Computed values

crystal & space group & case & method & remark & result \\
\hline
SnAu & P6$_3$/mmc & cleavage along the (10$\bar{1}$0) plane, crystallizing in a NiAs-type lattice & r2SCAN & this method missed its lab check; leaves out plastic flow and lattice trapping & ideally brittle (Griffith) mode I toughness, minimised over crack front orientation 0.259 MPa m^0.5; highest mode-I Griffith critical stress intensity K$_G$ among all crack-front directions 0.321 MPa m^0.5 \\
ZrN & Fm$\bar{3}$m & cleavage along the (111) plane & r2SCAN & this method missed its lab check; r2SCAN probably overstates the clean faces' magnetism; leaves out plastic flow and lattice trapping & Griffith fracture toughness K_Ic 1.44 MPa m^0.5 \\
ZrO2 & P42/nmc & cleavage on the (001) plane, tetragonal structure & r2SCAN & this method missed its lab check; leaves out plastic flow and lattice trapping & Griffith fracture toughness K_Ic 0.68 MPa m^0.5 \\